Simulation summary

Crystal & Space group & Case & Functional & Result \\
\hline
hexagonal Y2O3 & No. 164 & +1% biaxial strain in the (10-10) plane & LDA & energy relative to the unstrained cell 1.264 meV/atom; mean in-plane stress, positive in tension 1.568 GPa \\
Al4As3PO16 & No. 82 & -3% uniaxial strain along [001] & GGA-PBE & energy relative to the unstrained cell 1.938 meV/atom; uniaxial stress, positive in tension -1.116 GPa \\
Ge2Bi2Te5 & No. 8 & +0.8% biaxial strain in the (001) plane & LDA & energy relative to the unstrained cell 1.182 meV/atom; mean in-plane stress, positive in tension 0.761 GPa \\
NaBaZrBiO6 & No. 216 & +1.2% biaxial strain in the (001) plane & PET-MAD-S 1.6+D3(BJ) (machine-learned potential) & energy relative to the unstrained cell 4.231 meV/atom; mean in-plane stress, positive in tension 3.895 GPa \\
Sn3GeSi3 & Cm & +2.25% shear strain between [001] and [010] & PET-OMAD-S (machine-learned potential) & energy relative to the unstrained cell 1.233 meV/atom; shear stress 0.690 GPa \\
InGaSeTe & Fmmm & +3.6% uniaxial strain along [100] & GGA-PBE & energy relative to the unstrained cell 6.549 meV/atom \\
MgZnO2 & No. 8 & +2.4% uniaxial strain along [010], other dimensions held & rigid-ion Morse (force field) & energy relative to the unstrained cell 4.222 meV/atom; uniaxial stress, positive in tension 4.667 GPa \\
BaCo2CN & No. 69 & +1.5% biaxial strain in the (001) plane & MACE-MPA-0 (machine-learned potential) & energy relative to the unstrained cell 7.217 meV/atom; mean in-plane stress, positive in tension 4.423 GPa \\